At the DFT-r2SCAN level, a (001) thin film of BaIr4In6 (slab thickness of about 10 Å, surface indexed in the ordered cell) shows a work function of 4.01 eV.

At the DFT-HSE06 level, Co4NiSi10 [I4/mmm] shows a N(E) within ~0.4 eV of E_F of 0.220 states/eV per atom.

At the DFT-HSE06 level, K4CuAgSb2 [C2/m] shows a VRH shear modulus G of 9.37 GPa, a VRH Young's modulus of 24.04 GPa, an energy relative to the composition-weighted average of K2AgSb and K2CuSb in their Cmcm forms of 0.887 meV per atom, an isotropic Poisson ratio (VRH) of 0.283, a longitudinal sound speed in the polycrystalline material of 2.979 km s⁻¹ and an isotropic aggregate V_S of 1.638 km s⁻¹.

According to DFT-r2SCAN, a (100)-oriented CoPt8 surface [I4/mmm] (thickness t = 8.2 Å) has a total magnetic moment per atom of 0.57 Bohr magnetons per atom.